indium dangling bond with two P neighbours and one O neighbour plus an added F atom, near a HfO$_{2}$/InP(001) (In-terminated) interface, in InP, 1.0 Å from the lower cation-terminated InP(001)/HfO$_{2}$ interface (no. 2)
functional: HSE06
remark: one site in one model; shallow levels aren't counted; a lower structure may be missing; the passivant doesn't stay bonded at the defect; the defect moves or rebonds away from this site; its depth differs with its charge
stable charge with the Fermi level at the VBM of InP: 2 e
stable charge with the Fermi level at the CBM of InP: 0.00 e

P vacancy with added H near the interface of Al$_{2}$O$_{3}$ on In-terminated InP(001), 2.0 Å beneath interface 1 in InP, upper cation-terminated (001) InP–Al$_{2}$O$_{3}$ interface
functional: TASK
remark: one site in one model; shallow levels aren't counted; the passivant doesn't stay bonded at the defect; includes a wider rearrangement of the stack; its depth differs with its charge
stable charge with the Fermi level at the VBM of InP: 2 e
stable charge with the Fermi level at the CBM of InP: -2 e